Crystal & Space group & Case & Method & Remark & Result & experiment \\
\hline
Mg2Cd6S3Se5 & Cm & - & r²SCAN & - & electron effective mass m* 0.15 m_0 & - \\
K$_{2}$NaCl$_{3}$ & P$\bar{3}$m1 & - & PBE0@PBE & - & calculated maximum bandgap in the neighbourhood of the Fermi energy 7.015 eV; calculated electronic gap between occupied and empty levels 7.015 eV & - \\
MnFeP$_{2}$ & Pmn2$_{1}$ & (010) face, 10.4 Å thick layer & GGA-PBEsol & - & DOS near E$_{F}$ (about ±0.2 eV) 0.813 states/eV per atom; spin polarization near the Fermi level -25.48 %; maximum local spin moment 1.802 Bohr magnetons & - \\
ordered W$_{0.5}$Mo$_{0.5}$S$_{2}$ & - & neutral antisite Mo on the W sublattice in a sheet, 36 atoms/cell & r²SCAN & - & E$_{vac}$ − E$_{CBM}$ 4.31 eV & - \\
scheelite-type HfGeO$_{4}$ & - & neutral antisite Hf on the Ge sublattice, supercell size: 24 atoms, reference: pure elements & GGA-PBE & doubtful & E$_{form}$ -5.08 eV & - \\
KTaO$_{3}$ & P4/mmm & neutral Ta monovacancy, biaxial ε$_{∥}$ = -1% on (001), 30 atoms/cell & r²SCAN & - & total spin magnetic moment of the cell 5 Bohr magnetons; maximum local spin moment 0.696 Bohr magnetons & - \\
hexagonal InN & - & C atom occupying a N lattice site, site fraction 1/18 & GGA-PBEsol & - & substitution energy 3.28 eV & - \\
Zr$_{10}$CuAuSn$_{6}$ & P$\bar{3}$1m & - & PET-OMat-S (machine-learned potential) & - & transverse wave speed c$_{T}$ in a polycrystalline solid 2.752 km/s; θ$_{D}$ from elastic constants 326.9 K & - \\
rock-salt SrO & Fm$\bar{3}$m & Ba atom occupying a Sr lattice site, site fraction 1/16 & PBE0@PBE & - & calculated maximum bandgap in the neighbourhood of the Fermi energy 5.465 eV; calculated electronic gap between occupied and empty levels 5.465 eV & undoped SrO (Fm-3m): band gap 5.8 eV \\
La4Pt4Bi3Sb & P-43m & - & GGA-PBEsol & - & bulk modulus B 90 GPa & - \\
Ga$_{2}$AlBP$_{4}$ & Cm & - & GGA-PBEsol & doubtful & mean electronic dielectric constant ε$_{∞}$ 10.38; long-wavelength index of refraction (isotropic average) 3.222 & - \\
W2GeSi & P-6m2 & (11-20) surface, 6.3 Å film & GGA-PBE & doubtful: it includes the strain energy of another functional's geometry & surface energy 1.65 J m⁻² & - \\